Calculated properties

crystal, case, functional, remark, result
NH2-functionalized α-cristobalite SiO2(101) (4.9 groups/nm²), "Si atom (in Cl5Si2; bonded to 2 Cl and Si, and to N of the surface) of the adsorbed product of the step N-H* + Si2Cl6 → N-Si(SiCl3)Cl2* + HCl (SiCl3 = trichlorosilyl), coverage 0.61 per nm²", r2SCAN+rVV10, "one of several forms of this termination; the surface is metastable, as it has a lower form; the product may have lower forms", shortest Si–Cl bond 2.04 Å; longest Si–Cl bond 2.05 Å; Si–Si bond length 2.35 Å; d(Si–N_surf) 1.69 Å; height relative to the topmost heavy atom of the surface before adsorption 1.4 Å
"O-covered Ir(111) (0.25 ML, fcc sites, 2×2)", "Si atom (bonded to 2 Cl, and to O and Ir of the surface) of intact adsorbed SiCl2, coverage 0.98 per nm²", r2SCAN+rVV10, a bond of the surface opens, shortest Si–Cl bond 2.03 Å; longest Si–Cl bond 2.19 Å; d(Si–O_surf) 1.62 Å; d(Si–Ir_surf) 2.32 Å; height relative to the topmost heavy atom of the surface before adsorption 0.9 Å